- Ga4 Sc3 (space group Immm): r2SCAN+rVV10 mean ε2 of the transitions between bands from 800 to 2500 nm 30.8, mean absorption of a small sphere in water from 700 to 1350 nm 6.2 μm² per μm³, mean absorption of a small sphere in water from 400 to 700 nm 16.0 μm² per μm³
- Fe2 Zn1 (space group P$\bar{3}$m1): r2SCAN+rVV10 mean ε2 of the transitions between bands from 800 to 2500 nm 16.6, mean absorption of a small sphere in water from 700 to 1350 nm 6.7 μm² per μm³, mean absorption of a small sphere in water from 400 to 700 nm 16.2 μm² per μm³
- Bi4 Pt3 Te2 (space group P31m): DFT (r2SCAN) mean ε2 of the transitions between bands from 800 to 2500 nm 44.8, mean absorption of a small sphere in water from 700 to 1350 nm 4.7 μm² per μm³, mean absorption of a small sphere in water from 400 to 700 nm 14.5 μm² per μm³
- O1 Sc6 Sn2 (space group Fm$\bar{3}$m): DFT (r2SCAN) mean ε2 of the transitions between bands from 800 to 2500 nm 32.2, mean absorption of a small sphere in water from 700 to 1350 nm 9.7 μm² per μm³, mean absorption of a small sphere in water from 400 to 700 nm 16.8 μm² per μm³
- LaPt4Ge12 (space group Im-3): DFT (r2SCAN) mean ε2 of the transitions between bands from 800 to 2500 nm 49.1, mean absorption of a small sphere in water from 700 to 1350 nm 6.9 μm² per μm³, mean absorption of a small sphere in water from 400 to 700 nm 11.4 μm² per μm³
- Co4 Fe5 Ge1 (space group R$\bar{3}$m): DFT (r2SCAN) mean ε2 of the transitions between bands from 800 to 2500 nm 34.1, mean absorption of a small sphere in water from 700 to 1350 nm 5.1 μm² per μm³, mean absorption of a small sphere in water from 400 to 700 nm 13.1 μm² per μm³
- ZrW3N4 (space group Pm-3m): DFT (r2SCAN) mean ε2 of the transitions between bands from 800 to 2500 nm 67.2, mean absorption of a small sphere in water from 700 to 1350 nm 1.01 μm² per μm³, mean absorption of a small sphere in water from 400 to 700 nm 15.7 μm² per μm³
- Ge1 Mn2 Ni5 (space group Pbam): DFT (r2SCAN) mean ε2 of the transitions between bands from 800 to 2500 nm 39.7, mean absorption of a small sphere in water from 700 to 1350 nm 4.8 μm² per μm³, mean absorption of a small sphere in water from 400 to 700 nm 13.7 μm² per μm³
- Ti3TaAl2C2 (space group P3m1): DFT (r2SCAN) mean ε2 of the transitions between bands from 800 to 2500 nm 27.9, mean absorption of a small sphere in water from 700 to 1350 nm 6.1 μm² per μm³, mean absorption of a small sphere in water from 400 to 700 nm 12.4 μm² per μm³
- Ba12 Ga3 O4 (space group Im$\bar{3}$): r2SCAN+rVV10 mean ε2 of the transitions between bands from 800 to 2500 nm 22.7, mean absorption of a small sphere in water from 700 to 1350 nm 9.9 μm² per μm³, mean absorption of a small sphere in water from 400 to 700 nm 30.0 μm² per μm³
- Mn2Pt5Zn (space group P4/mmm): DFT (r2SCAN) mean ε2 of the transitions between bands from 800 to 2500 nm 27.0, mean absorption of a small sphere in water from 700 to 1350 nm 4.6 μm² per μm³, mean absorption of a small sphere in water from 400 to 700 nm 11.1 μm² per μm³
- ZrTiTe4 (space group P2/m): r2SCAN+rVV10 mean ε2 of the transitions between bands from 800 to 2500 nm 19.0, mean absorption of a small sphere in water from 700 to 1350 nm 5.9 μm² per μm³, mean absorption of a small sphere in water from 400 to 700 nm 15.9 μm² per μm³